## 2H-aluminum nitride, substitutional Sb impurity at the N site, charge +2, spin 1, about Cs symmetry, nucleus: Al with 4 N at 1.87 to 2.04 Å, 1 Sb at 2.56 Å and 3 Al at 2.57 to 2.58 Å, 2.56 Å from the atom with the most spin
r2SCAN on HSE06 geometries results
quadrupole coupling eQVzz/h of ²⁷Al: 10.4 MHz
net spin on the atom (in its Voronoi cell): 0.056 electrons